Calculated properties

With PBEsol on HSE06 geometries, we obtain for a N vacancy defect neighboring a Zr-for-Al substitution (Vac_N–Zr_Al) in wurtzite AlN (charge +1, spin 1/2, about Cs symmetry, nucleus: N with 4 Al at 1.90 to 1.96 Å and 1 Zr at 2.79 Å, 2.79 Å from the atom with the most spin) a ¹⁴N isotropic hyperfine coupling constant of 15.3 MHz, a nitrogen-14 anisotropic hyperfine parameter (A∥ − a)/2 of 2.06 MHz, a quadrupolar coupling constant CQ for nitrogen-14 of 0.69 MHz and an atomic spin population (Voronoi partitioning) of 0.049 electrons.

Calculations on an O atom (of a hydroxyl; neighbours Ga at 1.89 Å (which has 3 O), In at 2.22 Å (6 O); H at 0.983 Å; 0.98 Å from the defect) at an O vacancy holding two H (charge +2; as one H on metal and a hydroxyl; the missing O was bonded to 3 Ga; nearest metals Ga at 1.5 Å, Zn at 2.9 Å, Ga at 3.0 Å, Ga at 3.0 Å and Ga at 3.0 Å) in amorphous In-Ga-Zn oxide (In:Ga:Zn = 1:4:1) with LAK on r2SCAN geometries (remark: such values missed their lab check; a learned potential made the glass; includes a lasting rearrangement of the glass; the sign means little, as η is near 1) yield a ¹⁷O C_Q of -4.67 MHz and a quadrupole asymmetry parameter η of 0.96.

Calculations on the reaction RuCp2* → Ru(Cp)* + (Cp)* on Ru(0001) precovered with 3.8 CO per nm² (1.59 nm² of surface per periodic cell) with optB88-vdW//rev-vdW-DF2 (remark: the same calculation in rev-vdW-DF2 missed its lab check on clean surfaces' barriers; any barrier to entering the layer is left out; the saddle is mainly another motion than the bond's breaking) yield an Ea,app (from the gas-phase reactant) of -0.09 eV.

Calculations on an O vacancy defect neighboring a Hf vacancy defect (Vac_O–Vac_Hf) in monoclinic HfO2 (on O bonded to 3 Hf at 2.08 Å on average, magnetization 1 μB per cell at charge -1 and 0 μB per cell at charge -2) with HISS (remark: one charge is never the lowest (negative U)) yield a mass-weighted structural difference ΔQ = (Σ mi ΔR_i²)^½ between charge states -1 and -2 of 3.46 amu^½ Å and a largest single-atom relaxation between charge states -1 and -2 of 0.33 Å.

With rev-vdW-DF2, we obtain for the band of the Hf-N stretch of N bonded to two C and Hf (mixed with the rock of CH3 bonded to C; 2 modes per cell) at the reacting site after the step Si-H* + Hf(NEtMe)4 → Si-Hf(NEtMe)3* + HNEtMe on H/Si(111) at 1 ML coverage (one H atop each surface Si) (cell covering 1.2 square nanometres) (remark: not checked against measurements; the product may have lower forms) an out-of-plane IR intensity per cell of 0.0 km/mol.

With r2SCAN+rVV10//rev-vdW-DF2, we obtain for atomic I adsorbed on Rh(111) precovered with 1.3 hfac per nm² (1.57 nm² cell, hfac: hexafluoroacetylacetonate) (remark: the same calculation in rev-vdW-DF2 missed its lab check on clean surfaces; the slab's lower magnetic state isn't used; the clean surface's cell may differ in width) a ΔΔE_ads vs. clean surface (positive = weaker binding) of -0.07 eV.

With transition-state theory with Eckart tunneling on ωB97M-V//ωB97X-D3(BJ), we obtain for the gas-phase insertion TaH3Cp2 + SiH2 → TaH2(SiH3)Cp2 (remark: this method missed its lab check on rates; in ωB97M-V at 300 °C it's limited by collisions, so only an upper bound; overstated, as the saddle lies below the reactants; may be far slower at low pressure) a log10 rate constant (cm3 molecule-1 s-1, 100 °C, high-P limit) of -9.4, a log10 rate constant (cm3 molecule-1 s-1, 200 °C, high-P limit) of -9.3, a log10 rate constant (cm3 molecule-1 s-1, 300 °C, high-P limit) of -9.3 and a log10 rate constant (cm3 molecule-1 s-1, 400 °C, high-P limit) of -9.2.

Calculations on V_O near the interface of HfO2/SiO2 on Si0.75Ge0.25(001) pseudomorphically strained to Si (2.6 Å into the amorphous SiO2 from interface 1, the upper (001) face of Si0.75Ge0.25 against SiO2, total charge 0, reaction: among the atoms of Si-Si + HF, a step that breaks F-H and forms Hf-O, O-Hf, Si-H and Si-F) with HISS (remark: one path at one site in one model; a more direct path may be much lower; not checked against measurements) yield a relative energy of the transition state (zero: separated neutral site and HF gas molecule) of 1.30 eV.

With r2SCAN+rVV10, we obtain for the etch step (*N)SiF3 + HF(g) + HF(g) → *NH + HF(g) + SiF4(g) (HF breaking the last Si-N back bond, with a second HF as the proton's relay; once the site has reacted with 2 HF) on (0001) face of beta-Si3N4 carrying 6.0 OH and 6.0 NH groups per square nanometer (computational cell spanning 1.50 nm² in the surface plane) (remark: this method missed its lab check on barriers; the adsorbed state has already changed a bond; the surface is metastable, as it has a lower form) an activation energy from the adsorbed state of 1.47 eV.

With r²SCAN, we obtain for a free-standing (010) nanofilm (thickness 0.93 nm) of RhSi in No. 62 (thickness of 6 atomic planes) a relaxed interlayer distance between layers 1 and 2 from the top of 1.367 Å, a relaxed interlayer distance between layers 2 and 3 from the top of 1.608 Å and a relaxed interlayer distance between layers 3 and 4 from the top of 1.515 Å.

With rev-vdW-DF2, we obtain for the band of the bend of OH bonded to Ge (mixed with the antisymmetric N-C stretch of CH3 bonded to N; rock of CH3 bonded to N; one mode per cell) at the reacting site after the step O-H* + Hf(NMe2)4 → O-Hf(NMe2)3* + HNMe2 on OH/H-terminated Ge(100)-(2×1) (one of each per dimer, all OH on the same side of the dimer row) (cell covering 1.3 square nanometres) (remark: not checked against measurements; the product may have lower forms) an out-of-plane IR intensity per cell of 18 km/mol.

Calculations on a short-circuited W(110)/Hf0.5Zr0.5O2(001)/W(110) capacitor with a polar Pca2_1 film (8 cation planes thick, ordered alloy, bcc W strained to fit the film, abrupt single-domain model, polarization counted from cubic fluorite, polarized from bottom to top, one added H atom between cation planes 7 and 8 from the bottom, one per 79 Å², neutral cell, planes counted from the interface the polarization points away from) with r2SCAN+rVV10 (remark: not checked against measurements) yield a Fermi-level-referenced band shift from the defect at cation plane 7 of -0.31 eV and a Fermi-level-referenced band shift from the defect at cation plane 8 of -0.05 eV.

With PBEsol ΔSCF on r2SCAN+rVV10 geometries, we obtain for an Al atom (in C2H5Al; bonded to 2 C, and to 2 O of the surface) of the adsorbed product of the step O-AlMe2* + O → O-AlMe(CH2)* + OH (earlier: AlMe3 monomer binds at O-H and loses Me as CH4) on hydroxylated α-Al2O3(0001), with 15.3 bridging OH per nm² (coverage 0.73 per nm²) (remark: not checked against measurements; the product may have lower forms) an Al 2p3/2 CLS (ref. Al bonded to 3 C in TMAl gas) of -2.17 eV.

Calculations on a surface Ta atom (bonded to 2 H and 10 Ta, and to 2 Si of the adsorbate; 0.1 Å above the adsorbate-free surface's top heavy atom) beside reacted Si2H6 (split into H2Si2 (on Ta) and 4 × H (on Ta)) on clean Ta(110) surface (at a coverage of 0.81/nm²) with r2SCAN+rVV10 (remark: other products may be lower) yield a minimum Ta–H bond length of 1.99 Å, a longest Ta–H bond of 2.01 Å, a length of the shortest tantalum–tantalum bond of 2.81 Å, a largest bond length d(Ta–Ta) of 3.62 Å, a d_min(Ta_surf–Si_ads) of 2.57 Å and a largest Ta(surface)–Si(adsorbate) bond distance of 2.81 Å.

With r2SCAN-D4//ωB97X-D3(BJ), we obtain for the gas-phase ion-pair formation e⁻ + TeCl(SMe) → TeCl⁻ + SMe⁺ (rearranged) + e⁻ (remark: not checked against measurements) a thermodynamic threshold energy at 0 K of 7.95 eV.

With r2SCAN+rVV10, we obtain for one Cl2 molecule in SiO2 glass of ordinary density modelled by the bond-switching method (at one cell's bottleneck, in a ring of 7 Si and 7 O atoms, centred 2.54 Å from the nearest atom of the undisturbed glass, closest contact Cl to O 2.61 Å) (remark: the glass is a bond-switching model) a hop length of 3.5 Å, a largest net host-atom displacement for the hop across the barrier of 0.4 Å, an energy barrier for that single jump from its higher-energy side at coarser settings of 0.66 eV and an activation energy for that single hop out of the deeper well (coarser computational settings) of 1.18 eV.

With ωB97M-V//ωB97X-D3(BJ), we obtain for the gas-phase ligand exchange InF3 + Si(CH3)3(N(CH3)2) → In(N(CH3)2)F2 + SiF(CH3)3 (remark: not checked against measurements) an enthalpy change of the reaction at 298 K of -67.6 kJ mol⁻¹, a free enthalpy of reaction ΔrG at 100 °C and 1 bar of -69.0 kJ mol⁻¹, a free enthalpy of reaction ΔrG at 200 °C and 1 bar of -69.0 kJ mol⁻¹, a free enthalpy of reaction ΔrG at 300 °C and 1 bar of -68.9 kJ mol⁻¹ and a free enthalpy of reaction ΔrG at 400 °C and 1 bar of -68.8 kJ mol⁻¹.

Calculations on interstitial P in wurtzite GaN in P63mc (neutral, 1 unpaired electron, 1e20 defects/cm³, averaged over directions) with r2SCAN + T-matrix and Boltzmann transport (remark: this method missed its lab check; leaves out scattering by the defect's spin or reorientation) yield a lattice thermal conductivity at 300 K with defect scattering from force-constant changes only (defect mass neglected) of 105 W/(m K).

With transition-state theory with Eckart tunneling on ωB97M-V//ωB97X-D3(BJ), we obtain for MoOCl3 + BCl3 → Mo(BCl2O)Cl4 (addition, gas phase) (remark: not checked against measurements; may be far slower at low pressure) a log10 of the fraction of collisions leading to reaction at 100 °C (high-pressure limit) of -6.7, a log10 of the fraction of collisions leading to reaction at 200 °C (high-pressure limit) of -6.6, a log10 of the fraction of collisions leading to reaction at 300 °C (high-pressure limit) of -6.5 and a log10 of the fraction of collisions leading to reaction at 400 °C (high-pressure limit) of -6.4.

Calculations on the reaction H(surface) + 1/2 Br2(g) → Br(surface) + 1/2 H2(g) on H-terminated 4H-SiC(0001) (one H per top Si) with 1.0 H per nm² replaced by Br (simulation cell with a 0.98 nm² cross-section parallel to the surface) with HSE06//r2SCAN+rVV10 (remark: r2SCAN+rVV10 missed its lab check on metals; on the hexagonally stacked one of this polytype's two terraces) yield a mean reaction energy between zero coverage and this coverage of -1.24 eV.

Calculations on silicon diffusion along the Σ11 (113)[1-10] symmetric tilt grain boundary in face-centered cubic iridium with RPBE (remark: the same calculation in r2SCAN missed its lab check) yield an Ea along [1-10], with any defect formation energy included of 2.50 eV, an Ea along [33-2], with any defect formation energy included of 2.97 eV, an activation energy in the easiest direction minus the bulk value of -0.48 eV and a ΔQ + E_seg for the direction of lowest activation energy, with ΔQ = Qgb − Q_bulk of -1.00 eV.

With r²SCAN, we obtain for a Zn atom (bonded to 4 O; 3.26 Å from the defect) at interstitial H (charge -1; as H on metal; nearest metals Zn at 1.8 Å, In at 2.0 Å, Zn at 2.8 Å, Zn at 3.0 Å and In at 3.0 Å) in amorphous In-Zn oxide (In:Zn = 1:2) (remark: such values missed their lab check; a learned potential made the glass; usually not the lowest form at this charge) a ⁶⁷Zn quadrupole coupling constant (C_Q) of 22.9 MHz and a quadrupole asymmetry parameter η of 0.41.

Calculations on a surface Si atom (bonded to 2 Ge, and to 2 O of the adsorbate; 1.2 Å below the adsorbate-free surface's top heavy atom) beside reacted O2 (split into O (on Si) and O (on Ge and Si)) on bare Si0.5Ge0.5(100), with buckled dimers (p(2×2)) (coverage 0.82 per nm²) with r2SCAN on r2SCAN+rVV10 geometries (remark: one random arrangement of the alloy; other products may be lower) yield a Bader charge on Si in the ground state of 1.58 e and a Bader charge on Si in the core-hole state, including the charge of the hole of 1.16 e.

With r2SCAN on r2SCAN+rVV10 geometries, we obtain for a surface N atom (bonded to 4 Ta, and to Si of the adsorbate; 0.6 Å below the adsorbate-free surface's top heavy atom) beside reacted SiCl2 (split into ClSi (on N and Ta) and Cl (on Ta)) on clean, distorted cubic TaN(100) surface (at a coverage of 0.65/nm²) (remark: the thin slab distorts; the surface is metastable, as it has a lower form; includes a rearrangement of the slab; other products may be lower) a Bader charge on N in the ground state of -1.89 e and a Bader charge on N in the core-hole state, including the charge of the hole of -1.54 e.